Computed values

Within r2SCAN+rVV10, In₂SbTe (P4/mmm) is found to have a shear modulus G of 29 GPa and a Young's modulus of 75 GPa.